Computed values

| compound | symmetry | case | theory | remark | result |
|---|---|---|---|---|---|
| amorphous Ga-Zn-O with Ga:Zn = 1:5 | - | Zn atom (bonded to 4 O; 2.29 Å from the defect) at interstitial H (charge -1; as a hydroxyl; nearest metals Zn at 2.3 Å, Zn at 2.3 Å, Zn at 2.4 Å, Zn at 2.6 Å and Zn at 2.9 Å) | HSE06 on r2SCAN geometries | such values missed their lab check; a learned potential made the glass; it may ionize in a larger cell; metals trap two of the electrons, and in HSE06 such forms are almost never as stable as charge +1; includes a lasting rearrangement of the glass | C_Q (e²qQ/h) of ⁶⁷Zn -17.0 MHz |
| bixbyite Y₂O₃ | - | nitrogen at the oxygen position, overall spin moment 1 μB when the defect charge is 0, 0 μB when it is -1 | DD-r2SCAN | the host also self-traps holes; from an extrapolated curve; such barriers missed their lab check, and real ones can be far lower | classical hole capture barrier at charge -1 from the configuration coordinate diagram 1.18 eV |
| amorphous In-Ga-O with In:Ga = 1:2 | - | Ga atom (with a share of the trapped electrons; neighbours O at 1.86, 2.02 and 2.02 Å; nearest metal In at 2.64 Å; 4.79 Å from the defect) at interstitial H (charge -1; as a hydroxyl; nearest metals Ga at 2.4 Å, Ga at 2.5 Å, Ga at 2.8 Å, In at 2.9 Å and In at 3.2 Å) | LAK ΔSCF on r2SCAN geometries | not checked against measurements; a learned potential made the glass; metals trap two of the electrons, and in HSE06 such forms are almost never as stable as charge +1; includes a lasting rearrangement of the glass; without the cell's charged background, about 0.2 eV higher per unit of positive charge | ΔBE(Ga 2p) relative to the Ga mean in the defect-free film -0.08 eV |
| zinc-blende GaP | - | platinum at the gallium position, charge -2, spin 1/2, about Cs symmetry, nucleus: P with 4 Ga at 2.36 to 2.38 Å, 6.03 Å from the atom with the most spin | PBEsol on HSE06 geometries | - | spin density integrated over the atom's Voronoi cell 0.016 electrons |
| short-circuited metal-ferroelectric-metal capacitor with (001)-oriented Pca21 Hf₀.₅Zr₀.₅O₂ and RuAl(110) electrodes | - | 8 cation planes thick, ordered alloy, CsCl-type RuAl strained to fit the film, abrupt single-domain model, polarization counted from cubic fluorite, with 1/2 O added and 1/2 H added for each outermost cation at its top interface, polarized toward the top interface | LDA on r2SCAN+rVV10 geometries | not checked against measurements; includes any change in the interface's reconstruction | ΔE_OH relative to the stoichiometric interface, O₂ and H₂ references at 0 K, uncorrected -4.89 eV per OH added |
| GeSe₂ with an amorphous structure | - | reaction Se-Se + CH3OH → Se-OCH3 + H-Se of one molecule with one Se-Se bond, d(Se–Se) = 2.35 Å for a single typical bond, attacked Se: 1 Se, 1 Ge, leaving Se: 1 Se, 1 Ge, 100° to the bond | r2SCAN on r2SCAN+rVV10 geometries | barely checked against measurements; a learned potential made the glass; probably about 0.2 eV too low, to judge by coupled cluster on molecules; the highest of 2 saddles | ΔE‡ (relative to the separated gas molecule and glass) 2.42 eV; barrier to reaction from the molecule's energetically most favourable state beside the bond 2.53 eV |
| sapphire (Al₂O₃) | - | zirconium at the aluminum position next to carbon at the oxygen position, charge 0, spin 1/2, about C1 symmetry, nucleus: Zr with 5 O at 2.00 to 2.18 Å and 1 C at 2.04 Å, part of the defect, 2.04 Å from the atom with the most spin | PBEsol on HSE06 geometries | the isotropic part is numerically unsure by about 3 MHz; the isotropic part lacks core polarization | isotropic ⁹¹Zr HFCC -174 MHz |
| RhAl | Pm3̄m | silicon diffusion by exchange with a vacancy, Si substituting for Rh together with an Rh vacancy as the initial state, whose lowest-energy solute-vacancy complex places Si on an Al site | PBEsol on r2SCAN geometries | the same calculation in r2SCAN missed its lab check; an upper bound | extrinsic diffusion activation energy (fixed vacancy concentration) 2.77 eV |